First-principles data

DFT-r2SCAN gives SnZrBa2O6 (R-3, No. 148) (remark: doubtful) an energy relative to the composition-weighted average of BaSnO3 and BaZrO3 in their R-3c forms of -25.26 meV atom⁻¹.